DFT results

Within PBE0-D3(BJ) on r2SCAN+rVV10 geometries, one Ne atom in ZrSiO4 in the amorphous state (at one cell's bottleneck, in a ring of 3 Zr, 2 Si and 5 O atoms, centred 1.99 Å from the nearest atom of the undisturbed glass, closest contact Ne to O 2.25 Å) (remark: not checked against measurements; a learned potential made the glass) is found to have a permeation activation energy E_P (maximum along the most favorable pathway through the glass, measured from the free gas) of 1.66 eV and a diffusion activation energy E_D (maximum along the most favourable pathway through the glass, measured from the most stable site) of 1.56 eV.

One CO2 molecule in amorphous Si30B8O72 (borosilicate glass, 4 B : 15 Si) was studied in r2SCAN+rVV10 (remark: not checked against measurements; the glass is a bond-switching model), where its median activation energy of permeability for 5 model cells (peak of the lowest-barrier path across the glass, gas-phase reference) equals 0.71 eV and its ZPE-corrected E_a for permeation (energy maximum on the lowest-barrier route through the amorphous solid, relative to the free gaseous permeant, median of 5 cells) equals 0.75 eV.